Calculated properties

We ran DFT-PBEsol on monoclinic HgS₂Se₂Zn₃ (space group Pm) (+3% uniaxial strain along [100], other dimensions held) and found that its energy difference ΔE with respect to the unstrained lattice is 7.386 meV atom⁻¹ and its σ_uniaxial (tensile > 0) is 3.490 GPa.
We ran DFT-HSE06 on trigonal AsO₆PSn (space group P312) and found that its K0 is 144 GPa.